Simulation summary

| formula | space group | theory | remark | result |
|---|---|---|---|---|
| NbTi$_2$GeC$_2$ | P6$_3$/mmc | DFT (PBEsol) | - | magnetic moment per atom 0.0 μB per atom |
| HoCrO4 | I41/a | HSE06 hybrid DFT | 4f levels left out | calculated minimum direct energy gap 1.89 eV |